r2SCAN50 run on Ga4VO8 (C2/m), Co dopant on a Ga site (4-fold site), 1-in-8 replacement (remark: doubtful) finished: calculated widest gap in the density of states around E_F = 5.531 eV
r2SCAN meta-GGA run on HfIr6Ga5 (Immm), neutral Ir-on-Ga antisite (next to 6 Ga and 8 Ir), 24-atom cell finished: electronic density of states near the Fermi level (within about 0.4 eV) = 0.318 states/eV per atom
DFT (PBEsol) run on In3AsSSe2 (Pmn2_1) (remark: doubtful: the gap is so narrow that the bands may be crossed or inverted) finished: calculated energy gap = 0.04 eV
PET-OMat-S (machine-learned potential) run on Sr6CuAg5Zn6 (P-62m) finished: V/N = 25.0 Å^3/atom
r2SCAN meta-GGA run on Sc5Hf3N8 (R-3m) finished: a-axis lattice constant = 6.370 Å, lattice parameter c = 15.61 Å
DFT-LDA run on NiAs-type AlAs (P63/mmc), Si substituting for As, 1 in 36 finished: electronic density of states near the Fermi level (within about 0.4 eV) = 0.257 states/eV per atom
PET-MAD-S 1.6 (machine-learned potential) run on β-ZnMoO4, Mg dopant on a Zn site, 1-in-8 replacement finished: substitution energy E_sub = -2.99 eV
r2SCAN+SOC run on Ni2AuSe3 (P-3m1), In dopant on an Au site, 1-in-6 replacement finished: electronic density of states near the Fermi level (within about 0.4 eV) = 0.270 states/eV per atom
mBEEF run on Sc2AgAl2 (P4/mbm), neutral Al interstitial, 30 atoms per supercell, pure elements as reference (remark: doubtful: it includes the strain energy of another functional's geometry) finished: defect formation enthalpy ΔH_f = -0.18 eV
r2SCAN meta-GGA run on CoGaGe (F-43m), (110) surface, 5.9 Å film finished: mean distance to the closest neighbouring atom = 2.384 Å, extent of the slab's atomic coordinates along the surface normal = 3.906 Å, shortest interatomic contact = 2.362 Å
r2SCAN+D3(BJ)-ATM run on Ca4IrO6 (R-3c), In substituting for Ca (8-fold site), 1 in 16 finished: calculated widest gap in the density of states around E_F = 1.598 eV, calculated electronic gap between occupied and empty levels = 0.025 eV
DFT-LDA run on TaIr4Al5 (101) (P4/mmm), 8.7 Å thick film (remark: doubtful: it includes the strain energy of another functional's geometry) finished: surface energy = 2.92 J/m²